First-principles data

rhombohedral LaAlO3 (space group R-3c), interstitial Ag
functional: DFT-r2SCAN
remark: the guest may have taken a host atom's site
nearest-neighbor Ag-O distance (charge state -1): 2.28 Å

hafnium zirconate (space group P-1), Ag_i defect, atomically ordered alloy
functional: DD-RSH-CAM
nearest-neighbor Ag-O distance (charge state +3): 1.94 Å
nearest-neighbor Ag-O distance (charge state +2): 2.05 Å
nearest-neighbor Ag-O distance (charge state +1): 2.13 Å
nearest-neighbor Ag-O distance (charge state -1): 2.12 Å

wurtzite BeO (space group P63mc), interstitial Ag
functional: DFT-HSE06
nearest-neighbor Ag-O distance (charge state +3): 1.84 Å
nearest-neighbor Ag-O distance (charge state +2): 1.90 Å
nearest-neighbor Ag-O distance (charge state +1): 1.98 Å

cuprite (red copper oxide), Ag_i defect
functional: DFT-HSE06
nearest-neighbor Ag-O distance (charge state +1): 2.34 Å
nearest-neighbor Ag-Cu distance (charge state 0): 2.43 Å